According to hybrid DFT (HSE06), ordered Hg0.4Zn0.6Se0.6Te0.4 (Cm, No. 8) has a theoretical band gap of 0.9 eV.
At the DFT (LDA) level, Sr3SnSe (Pm-3m, No. 221) shows a theoretical band gap of 0.0 eV.
At the r2SCAN+SOC level, WPt5 (P4/mmm, No. 123) (keeping the CrPt5 lattice) shows a theoretical band gap of 0.0 eV.
At the hybrid DFT (HSE06) level, Pb2CdSnS4 (R-3m, No. 166) shows a theoretical band gap of 0.8 eV.
According to r2SCAN+D3(BJ), Hf2Zr2S5Se3 (Pm) has a theoretical band gap of 0.8 eV.
According to PBEsol+SOC, CrIr2Co (Pmmn, No. 59) has a theoretical band gap of 0.0 eV.
According to DFT (LDA), Fe3Ni (Immm) (at 2 GPa) has a theoretical band gap of 0.0 eV.
At the BLYP level, CoCu2 (P-3m1, No. 164) shows a theoretical band gap of 0.0 eV.
According to r2SCAN+rVV10, ordered VTa0.5Nb0.5O4 (Cmm2, No. 35) (ferromagnetic configuration) has a theoretical band gap of 0.2 eV.
At the hybrid DFT (HSE06) level, Mg2NiO3 (P-3m1, No. 164) shows a theoretical band gap of 5.1 eV.
At the HSE06+D3(BJ) level, SeOCl2 (P21/m) shows a theoretical band gap of 4.0 eV.
At the hybrid DFT (HSE06) level, PbGeSi (P-3m1, No. 164) (+2.4% biaxial (0001) strain at constant perpendicular cell length) shows a theoretical band gap of 0.0 eV.
According to MS1, TiNi2Ga (P4/mmm, No. 123) (-0.8% equibiaxial strain in (001)) has a theoretical band gap of 0.0 eV.
According to hybrid DFT (HSE06), Mg3CdPbSeTe4 (Cm, No. 8) (keeping the Mg3CdHgSeTe4 lattice) has a theoretical band gap of 2.1 eV.
According to vdW-DF, YAl2N3 (Amm2) has a theoretical band gap of 1.4 eV.
At the hybrid DFT (HSE06) level, Pb2Zn3S5 (R3m, No. 160) shows a theoretical band gap of 1.4 eV.
According to hybrid DFT (HSE06), SnPd4In (Cmmm, No. 65) has a theoretical band gap of 0.0 eV.
According to SCAN, BaSiO3 (R-3m) (-1.5% biaxial strain in the (0001) plane) has a theoretical band gap of 4.7 eV.
According to DFT (PBEsol), AlSr2NbO6 (P4/mmm, No. 123) has a theoretical band gap of 0.5 eV.
According to hybrid DFT (HSE06), Li8Se3SO16 (P2) has a theoretical band gap of 5.8 eV.
According to evGW0@r2SCAN, Cu2ZnSiS2Se2 (Fmm2, No. 42) (at p = 8 GPa) has a theoretical band gap of 2.2 eV.
At the DFT (LDA) level, Pb2GeO4 (I4/mmm, No. 139) (keeping the Ca2GeO4 lattice) shows a theoretical band gap of 1.4 eV.
At the hybrid DFT (HSE06) level, Ga7N3As3Sb (Imm2, No. 44) (+1% uniaxial strain parallel to [100]) shows a theoretical band gap of 0.0 eV.
At the hybrid DFT (HSE06) level, Co6Sn5Al (Cmmm) shows a theoretical band gap of 0.0 eV.
At the DFT (r2SCAN) level, CdTiTeO6 (P312) shows a theoretical band gap of 2.6 eV.
At the B3PW91 level, C6H8N10O10 (P-1) shows a theoretical band gap of 3.9 eV.
At the hybrid DFT (HSE06) level, Mg3TiRh4 (P4/mmm, No. 123) shows a theoretical band gap of 0.0 eV.
According to r2SCAN-L, BaRh3Cd2 (P6/mmm) has a theoretical band gap of 0.0 eV.
According to HSE12s, Hf2TlC MAX phase (-3% uniaxial strain parallel to [0001]) has a theoretical band gap of 0.0 eV.
At the DFT (PBEsol) level, AgInSe2 (R-3m, No. 166) (shear strain of +1.2% between the [0001] and [11-20] directions) shows a theoretical band gap of 0.0 eV. In the lab, unstrained AgInSe2 (chalcopyrite, I-42d) shows a band gap of 1.24 eV.
According to DFT (PBEsol), ordered Ba0.5Sr0.5PtGe3 (Amm2, No. 38) has a theoretical band gap of 0.0 eV.
At the DFT (LDA) level, FePt6Au (P4/mmm, No. 123) shows a theoretical band gap of 0.0 eV.